RuFeP2 in Pmc21 | MS-B86bl | DOS near EF (about ±0.4 eV) 0.337 states/eV per atom | spin polarisation of the electronic states near the Fermi level -22.63 % | largest local magnetic moment (spin contribution) 0.363 Bohr magnetons
MgS3Zn2 (010) in Imm2, no. 44, 11.6 Å thin film | OFR2 | conduction band minimum below the vacuum level 3.62 eV